| compound | space group | case | method | remark | result |
|---|---|---|---|---|---|
| rhombohedral V<sub>8</sub>Tc(2-1-13) slab | R-3, No. 148 | - | DFT (r2SCAN) | on (2−1−13), with the saddle 0.54 eV below the gas | r²SCAN barrier height E<sub>b</sub> for dissociative chemisorption of gaseous H<sub>2</sub>O 0.00 eV |
| V2Cu3Sb4 | P63/mmc | (11-20) surface | DFT (r2SCAN) | on (11−20), O next to V, H to Cu and V | r²SCAN barrier height E<sub>b</sub> for dissociative chemisorption of gaseous H<sub>2</sub>O 0.25 eV; r2SCAN H<sub>2</sub>O* dissociation barrier 1.07 eV; DFT-r2SCAN transition-state energy for bond cleavage in H<sub>2</sub>O 0.25 eV; DFT-r2SCAN energy of side-by-side H<sub>2</sub>O dissociation products -0.50 eV |
| TmIn3 | Pm-3m | (111) surface | DFT (r2SCAN) | on (111), with the saddle 0.09 eV below the gas | r²SCAN barrier height E<sub>b</sub> for dissociative chemisorption of gaseous H<sub>2</sub>O 0.00 eV |
| orthorhombic TiW<sub>3</sub>(0 0 1) slab | Immm, No. 71 | - | DFT (r2SCAN) | on the TiW side of (001), with the saddle 0.56 eV below the gas | r²SCAN barrier height E<sub>b</sub> for dissociative chemisorption of gaseous H<sub>2</sub>O 0.00 eV |
| hexagonal Hf<sub>2</sub>PbC (hafnium lead carbide) | P6<sub>3</sub>/mmc, No. 194 | (0001) slab | DFT (r2SCAN) | on the Hf side of (0001), with the saddle 0.67 eV below the gas | r²SCAN barrier height E<sub>b</sub> for dissociative chemisorption of gaseous H<sub>2</sub>O 0.00 eV |
| Pd5B2 | C2/c | (11-1) surface | DFT (r2SCAN) | on (11−1), O next to B, H to Pd | r²SCAN barrier height E<sub>b</sub> for dissociative chemisorption of gaseous H<sub>2</sub>O 0.43 eV; r2SCAN H<sub>2</sub>O* dissociation barrier 0.94 eV; DFT-r2SCAN transition-state energy for bond cleavage in H<sub>2</sub>O 0.426 eV |
| orthorhombic HfAs<sub>2</sub> (hafnium diarsenide) | Pnma, No. 62 | (2 1 0) slab | DFT (r2SCAN) | on (210), with the saddle 0.56 eV below the gas | r²SCAN barrier height E<sub>b</sub> for dissociative chemisorption of gaseous H<sub>2</sub>O 0.00 eV |
| tetragonal LiNi<sub>2</sub>Ru<sub>2</sub>CuSi<sub>2</sub>(1 1 2) slab | P-4m2, No. 115 | - | DFT (r2SCAN) | on (112), with the saddle 0.36 eV below the gas | r²SCAN barrier height E<sub>b</sub> for dissociative chemisorption of gaseous H<sub>2</sub>O 0.00 eV |
| orthorhombic Gd<sub>2</sub>Al<sub>3</sub>(3 3 1) slab | Fdd2, No. 43 | - | DFT (r2SCAN) | on the second side of (331), with the saddle 0.81 eV below the gas | r²SCAN barrier height E<sub>b</sub> for dissociative chemisorption of gaseous H<sub>2</sub>O 0.00 eV |
| hexagonal HfZr(10-11) slab | P-6m2, No. 187 | - | DFT (r2SCAN) | on the Hf side of (10−11), with the saddle 0.84 eV below the gas | r²SCAN barrier height E<sub>b</sub> for dissociative chemisorption of gaseous H<sub>2</sub>O 0.00 eV |
| rhombohedral ZrTaC<sub>2</sub>(10-14) slab | R-3m, No. 166 | - | DFT (r2SCAN) | on (10−14), with the saddle 0.36 eV below the gas | r²SCAN barrier height E<sub>b</sub> for dissociative chemisorption of gaseous H<sub>2</sub>O 0.00 eV |
| UFeIr2 | P4/mmm | (111) surface | DFT (r2SCAN) | on (111), with the saddle 0.47 eV below the gas | r²SCAN barrier height E<sub>b</sub> for dissociative chemisorption of gaseous H<sub>2</sub>O 0.00 eV |
| hexagonal HfRe<sub>2</sub>(0001) slab | P6<sub>3</sub>/mmc, No. 194 | - | DFT (r2SCAN) | on (0001), with the saddle 0.99 eV below the gas | r²SCAN barrier height E<sub>b</sub> for dissociative chemisorption of gaseous H<sub>2</sub>O 0.00 eV |
| MnRuAs2 | P21/m | (10-1) surface | DFT (r2SCAN) | on (10−1), with the saddle 0.04 eV below the gas | r²SCAN barrier height E<sub>b</sub> for dissociative chemisorption of gaseous H<sub>2</sub>O 0.00 eV |
| monoclinic Sc<sub>2</sub>Ti<sub>2</sub>N<sub>3</sub>(3 1 -1) slab | C2/m, No. 12 | - | the study of a molecule's splitting in DFT (r2SCAN, on a path from the gas that only a learned potential relaxed) | on (31−1) | r²SCAN barrier height E<sub>b</sub> for dissociative chemisorption of gaseous H<sub>2</sub>O 0.00 eV |
| orthorhombic TiGeSi(1 3 1) slab | Cmcm, No. 63 | - | DFT (r2SCAN) | on (131), with the saddle 0.25 eV below the gas | r²SCAN barrier height E<sub>b</sub> for dissociative chemisorption of gaseous H<sub>2</sub>O 0.00 eV |
| tetragonal Zr<sub>3</sub>Sb(1 1 0) slab | I-4, No. 82 | - | DFT (r2SCAN) | on (110), with the saddle 0.82 eV below the gas | r²SCAN barrier height E<sub>b</sub> for dissociative chemisorption of gaseous H<sub>2</sub>O 0.00 eV |
| cubic Li (lithium) | Fm-3m, No. 225 | (1 0 0) slab | DFT (r2SCAN) | on (100), with the saddle 0.39 eV below the gas | r²SCAN barrier height E<sub>b</sub> for dissociative chemisorption of gaseous H<sub>2</sub>O 0.00 eV |
| TiTaN | P4/nmm | (001) surface | DFT (r2SCAN) | on (001), with the saddle 0.07 eV below the gas | r²SCAN barrier height E<sub>b</sub> for dissociative chemisorption of gaseous H<sub>2</sub>O 0.00 eV |
| hexagonal ZnTi<sub>3</sub>N<sub>2</sub>(10-10) slab | P6<sub>3</sub>/mmc, No. 194 | - | DFT (r2SCAN) | on (10−10), with the saddle 0.67 eV below the gas | r²SCAN barrier height E<sub>b</sub> for dissociative chemisorption of gaseous H<sub>2</sub>O 0.00 eV |
| tetragonal Y<sub>4</sub>Cu<sub>2</sub>AuSb<sub>8</sub>(1 0 1) slab | I-42m, No. 121 | - | DFT (r2SCAN) | on (101), with the saddle 0.23 eV below the gas | r²SCAN barrier height E<sub>b</sub> for dissociative chemisorption of gaseous H<sub>2</sub>O 0.00 eV |
| tetragonal Zr<sub>4</sub>PtGa(2 1 1) slab | P4/mcc, No. 124 | - | the study of a molecule's splitting in DFT (r2SCAN, on a path from the gas that only a learned potential relaxed) | on (211) | r²SCAN barrier height E<sub>b</sub> for dissociative chemisorption of gaseous H<sub>2</sub>O 0.00 eV |
| triclinic La<sub>5</sub>Te<sub>7</sub>(1 2 -1) slab | P-1, No. 2 | - | DFT (r2SCAN) | on (12−1), with the saddle 0.02 eV below the gas | r²SCAN barrier height E<sub>b</sub> for dissociative chemisorption of gaseous H<sub>2</sub>O 0.00 eV |
| monoclinic ZrNi<sub>3</sub>Si<sub>2</sub>(1 0 0) slab | C2/m, No. 12 | - | DFT (r2SCAN) | on the first side of (100), with the saddle 0.78 eV below the gas | r²SCAN barrier height E<sub>b</sub> for dissociative chemisorption of gaseous H<sub>2</sub>O 0.00 eV |
| Ni3PdSi4 | P21/m | (012) surface | DFT (r2SCAN) | on (012), with the saddle 0.16 eV below the gas | r²SCAN barrier height E<sub>b</sub> for dissociative chemisorption of gaseous H<sub>2</sub>O 0.00 eV |
| tetragonal Ni<sub>2</sub>AuAl(1 1 0) slab | P4/mmm, No. 123 | - | DFT (r2SCAN) | on (110), with the saddle 0.11 eV below the gas | r²SCAN barrier height E<sub>b</sub> for dissociative chemisorption of gaseous H<sub>2</sub>O 0.00 eV |
| tetragonal TiIn(1 0 1) slab | P4/mmm, No. 123 | - | the study of a molecule's splitting in DFT (r2SCAN, on a path from the gas that only a learned potential relaxed) | on (101) | r²SCAN barrier height E<sub>b</sub> for dissociative chemisorption of gaseous H<sub>2</sub>O 0.00 eV |
| tetragonal ZrTaSb(0 0 1) slab | I4/mmm, No. 139 | - | DFT (r2SCAN) | on (001), next to Zr | r²SCAN barrier height E<sub>b</sub> for dissociative chemisorption of gaseous H<sub>2</sub>O 0.36 eV; r2SCAN H<sub>2</sub>O* dissociation barrier 1.08 eV; DFT-r2SCAN transition-state energy for bond cleavage in H<sub>2</sub>O 0.36 eV; DFT-r2SCAN energy of side-by-side H<sub>2</sub>O dissociation products -1.05 eV |
| trigonal Sc<sub>3</sub>Cu<sub>2</sub>Ga(0001) slab | P-3m1, No. 164 | - | DFT (r2SCAN) | on (0001), with the saddle 0.60 eV below the gas | r²SCAN barrier height E<sub>b</sub> for dissociative chemisorption of gaseous H<sub>2</sub>O 0.00 eV |